Calculated properties

Within r²SCAN, P at the Σ3 symmetric tilt boundary with (112) boundary plane and [1$\bar{1}$0] tilt axis in fcc Cu (substitutional at the most compressed Cu site, one solute per 0.63 nm²) (remark: this method missed its lab check) is found to have an energy change on moving the solute from a substitutional site in bulk Cu to the segregation site of -0.35 eV.
Within HSE06-D3(BJ)//r²SCAN+rVV10 with a CCSD(T) cluster correction, the reaction BH3(g) → BH2* + H* (dissociative adsorption; BH2 goes to the Ge atom and H to the Si atom) at two bonded surface atoms (bare Si and bare Ge) on otherwise H-passivated Si(110) surface (1.25 nm² simulation cell) (remark: not checked against measurements) is found to have a reactant adsorption energy (negative if bound) of -1.45 eV and a reaction energy from separated reactants to product of -1.87 eV.
the reaction CH2C(O)NC* + O* → CHC(O)NC* + OH* on Ru(10-15) was studied in optB88-vdW//rev-vdW-DF2 (remark: the same calculation in rev-vdW-DF2 missed its lab check), where its E$_{TS}$ − E$_{IS}$, with the reactants adsorbed separately as the initial state equals 1.60 eV.
Within r²SCAN+rVV10, wurtzite GaN with substitutional Be (2.08% of cations) and substitutional O (2.08% of anions) (fully relaxed Ga$_{47}$BeN$_{47}$O supercell, one special quasi-random structure) is found to have an average Z*$_{Born}$(Ga) for directions perpendicular to c of 2.63 e, a mean c-axis Born effective charge of Ga of 2.76 e, an average Z*$_{Born}$(Be) for directions perpendicular to c of 1.80 e, a mean c-axis Born effective charge of Be of 2.03 e, an average Z*$_{Born}$(N) for directions perpendicular to c of -2.62 e and a mean c-axis Born effective charge of N of -2.75 e.
Within RPBE//rev-vdW-DF2, the reaction Rh(PF3)4* → Rh(PF3)3* + PF3* on Si-terminated MnP-type RhSi(011) (axes b < a < c) (remark: this method puts whole depositions too far uphill) is found to have a ΔE of reaction with adsorbates at infinite separation of -2.32 eV.
Within r²SCAN, a vacancy on the Zr sublattice (VZr) in zircon (ZrSiO$_4$) (lowest-energy configuration for each charge state) (remark: not checked against measurements) is found to have a relaxation volume ΔV$_{rel}$ of the -2 charge state, Fermi energy at the valence band edge of 6.8 Å³, a relaxation volume (charge state -2, electron reservoir at the CBM) of -2.0 Å³, a slope of defect formation energy vs. (001) biaxial tensile strain, charge state -2, Fermi level at VBM of -63 meV/%, a minimum ∂E$_{form}$/∂ε over orientations, uniaxial tension along [100] with lateral relaxation, charge state -2, Fermi level at E$_v$ of -91 meV/% and a maximum strain derivative of the defect formation energy over orientations, uniaxial tension along [100], charge state -2, Fermi level at the VBM of 31 meV/%.
An O atom (neighbours Ga at 1.91 Å (which has 5 O), Ga at 1.92 Å (5 O), Zn at 1.94 Å (4 O); 2.79 Å from the defect) at an O vacancy holding one H (charge +1; as H on metal; the missing O was bonded to 1 Ga and 3 Zn; nearest metals Ga at 1.8 Å, Zn at 1.9 Å, Zn at 2.9 Å, Zn at 3.1 Å and Ga at 3.3 Å) in a-InGaZnO$_4$ cooled at a rate of 3 × 10¹² K/s was studied in LAK ΔSCF on r²SCAN geometries (remark: not checked against measurements; a learned potential made the glass; includes a lasting rearrangement of the glass; without the cell's charged background, about 0.2 eV higher per unit of positive charge), where its oxygen 1s core-level binding energy minus its mean value in the film without defects equals 0.31 eV.
Interstitial F in zinc-blende AlAs [F-43m] was studied in DD-RSH-CAM (remark: a lower state may be missing; this method missed its lab check), where its (1+/1-) level relative to the valence band maximum equals 0.56 eV and its (1+/1-) level's depth below the conduction band minimum equals 1.67 eV.